First-principles data

HSE06 predicts that a (101)-oriented surface of Nb5W4Mo (P4/mmm, #123) (12.6-Å-thick slab) has a density of states N(E) averaged over approximately EF ± 0.2 eV of 0.587 states/eV per atom.